Simulation summary

Fe3Pd13 (Amm2) by r2SCAN -> bulk elastic modulus 182 GPa
Ga5P3Se3 (Cc) by r2SCAN+rVV10 -> bulk elastic modulus 60 GPa
Y5Au2 (C2/c) by r2SCAN -> bulk elastic modulus 58 GPa
Ti8N7 (Fm-3m) by r2SCAN -> bulk elastic modulus 264 GPa
Ca2PdZn2 (Immm) by r2SCAN -> bulk elastic modulus 53 GPa
Sc3Mg2Zr (P4/mmm) by r2SCAN+rVV10 -> bulk elastic modulus 58 GPa
Hf6ON2 (P-31m) by r2SCAN -> bulk elastic modulus 189 GPa
KCdAs (P4/nmm) by r2SCAN -> bulk elastic modulus 30 GPa
Ba2LaMn3O7 (Pmmm) by r2SCAN -> bulk elastic modulus 122 GPa
Ni4Pt7 (P-1) by r2SCAN -> bulk elastic modulus 228 GPa
AgSb3 (R-3m) by r2SCAN+rVV10 -> bulk elastic modulus 70 GPa
CaGa9ZrO15(BO3) (P63/m) by r2SCAN -> bulk elastic modulus 202 GPa
Lu6PtBi2 (P-62m) by r2SCAN -> bulk elastic modulus 70 GPa
Na2Pd3Sn5 (Pnma) by r2SCAN -> bulk elastic modulus 70 GPa
Y3Cu2 (P4/mbm) by r2SCAN+rVV10 -> bulk elastic modulus 65 GPa
TbMnSi (P4/nmm) by r2SCAN -> bulk elastic modulus 86 GPa
Li4TiS4 (I-42m) by r2SCAN -> bulk elastic modulus 27 GPa
Mg3Zr3N (Fd-3m) by r2SCAN -> bulk elastic modulus 96 GPa
Ac5GeTe4 (I4/m) by r2SCAN+rVV10 -> bulk elastic modulus 56 GPa
Tb2Co2In (Cmmm) by r2SCAN -> bulk elastic modulus 75 GPa
SrPd3Bi2 (C2/m) by r2SCAN+rVV10 -> bulk elastic modulus 78 GPa
KCu2NbSe4 (Ama2) by r2SCAN+rVV10 -> bulk elastic modulus 27 GPa
RuIr4 (I4/m) by r2SCAN -> bulk elastic modulus 372 GPa
MgZr3O (Cmcm) by r2SCAN -> bulk elastic modulus 109 GPa